Calculated properties

Formula; Symmetry; System; Method; Remark; Result
CaAg3Ga3; P21/m; (010) surface, 10.9 Å film; DFT (PBEsol); -; work function 3.92 eV
Ge6MoV2 (001) surface; C222, #21; 13.2 Å film; HSE06 hybrid DFT; doubtful: it includes the strain energy of another functional's geometry; surface energy 1.03 J/m²
CMgTi2 (11-20) surface; R-3m, #166; 6.1 Å film; r2SCAN meta-GGA; -; work function 3.32 eV
CuLa2O4; Cmce, #64; P incorporated on the O sublattice (6-fold site), 1 in 16; r2SCAN meta-GGA; -; density of states within about 0.4 eV of the Fermi level 0.130 states/eV per atom
ScVO4; Cmcm; -; DFT (PBEsol); -; mean electron mass 1.07 electron masses
SnTeS4; P2/m; -; optPBE-vdW; -; calculated band gap 0.73 eV
Sc8Bi3AsTe4; R-3m; neutral Bi-on-Te antisite (site 1 of 2), 32-atom cell, from the pure elements; DFT (PBEsol); -; defect formation energy 0.99 eV
L12 TaRh3; Pm-3m; (111) surface, 8.9 Å film; optB88-vdW; -; density of states within about 0.2 eV of the Fermi level 1.037 states/eV per atom
Ca3Cd3Zn; Imm2, #44; -; BEEF-vdW; -; volume 28.5 Å³ per atom
GaIn2Zr3; P4/mmm, #123; -; r2SCAN meta-GGA; -; "elastic constant C33 160.9 GPa; elastic constant C44 83.59 GPa; Poisson's ratio (Hill average) 0.276; longitudinal speed of sound in a polycrystal 4.824 km/s; transverse speed of sound in a polycrystal 2.683 km/s; elastic Debye temperature 323.2 K"
AlLa6Te2 (10-10) surface; P-62m, #189; 14.9 Å film; DFT (PBEsol); -; calculated band gap 0.00 eV
S7TeVW3; P3m1, #156; neutral W monovacancy (site 3 of 3), 36-atom cell; r2SCAN+D3(BJ)-ATM; -; "density of states within about 0.4 eV of the Fermi level 0.158 states/eV per atom; spin polarisation near the Fermi level -33.32 %; net spin moment of the cell 2.994 μB; largest spin moment on one atom 0.903 μB"
Li2O (110) surface; P42/mnm, #136; 12.1 Å film; HISS; -; electron affinity 0.72 eV
CdFe2O4; I41/amd; neutral O interstitial, 28-atom cell; DFT-LDA; -; "net spin moment of the cell 0.015 μB; largest spin moment on one atom 3.966 μB"
Ca3N2 (10-11) surface; P-3m1, #164; 8.9 Å film; WC; doubtful: it includes the strain energy of another functional's geometry; surface energy 0.73 J/m²
MgNY3; Pm-3m, #221; neutral N monovacancy, 40-atom cell; HSE06 hybrid DFT; -; density of states within about 0.4 eV of the Fermi level 0.670 states/eV per atom
Pd7Sn; Fm-3m, #225; Sb incorporated on the Sn sublattice, 1 in 4; DFT (PBEsol); -; density of states within about 0.4 eV of the Fermi level 1.115 states/eV per atom
AuBi2Te; R-3m, #166; neutral Au-on-Bi antisite defect, 28-atom cell, from the pure elements; r2SCAN meta-GGA; doubtful; defect formation energy 0.16 eV
GaRu2Y5; Fmmm, #69; In incorporated on the Ga sublattice, 1 in 4; HSE06 hybrid DFT; -; density of states within about 0.4 eV of the Fermi level 0.593 states/eV per atom
Ni7Pd5; -; (100) surface slab, about 12 Å thick ({10-12} on the underlying hexagonal axes), with Pt for the outermost Pd; r2SCAN meta-GGA; -; net moment 0.64 μB per atom
MgHgZnTe3; Cm; -; r2SCAN meta-GGA; -; mean electron mass 0.11 electron masses
CoHf2NiSi2; R3m, #160; neutral Ni-on-Si antisite defect (next to 3 Co and 1 Ni), 24-atom cell; PBEsol+DMFT; -; "largest lasting moment of a d shell in the paramagnet 0.259 μB; largest instantaneous moment of a d shell 1.405 μB"
InNi2Te; Pbcm, #57; neutral Te-on-In antisite defect, 32-atom cell, from the pure elements; HSE06 hybrid DFT; doubtful: it includes the strain energy of another functional's geometry; defect formation energy -0.42 eV
CoPdAs6; C2/m; P substituting for As (site 3 of 4), 1 in 24; OFR2; -; density of states within about 0.4 eV of the Fermi level 0.399 states/eV per atom